First-principles data

Ta2NbN3 (010) surface [#46], 13.4 Å slab by DFT (LDA) → average nearest-neighbor distance ⟨dNN⟩ 2.032 angstrom, distance between the top and bottom atomic planes of the slab 12.36 angstrom, minimum atomic pair distance r_min 1.962 angstrom
NaSbTe2 [P3m1], (11-20) surface, 10.4 Å film by DFT-PBEsol (remark: doubtful: the cells may differ in a second way, such as a distortion that only some of them made, so their differences needn't come from the stated change) → average nearest-neighbor distance ⟨dNN⟩ 2.838 angstrom, minimum atomic pair distance r_min 2.713 angstrom
K6Cl5Br (110) surface [#10], 7.9 Å slab by DFT-PBE → average nearest-neighbor distance ⟨dNN⟩ 2.960 angstrom, distance between the top and bottom atomic planes of the slab 6.276 angstrom, minimum atomic pair distance r_min 2.929 angstrom
rock-salt CsCl [Fm-3m], (001) surface, 3.4 Å film by DFT-PBEsol → average nearest-neighbor distance ⟨dNN⟩ 3.444 angstrom, distance between the top and bottom atomic planes of the slab 0.000 angstrom, minimum atomic pair distance r_min 3.444 angstrom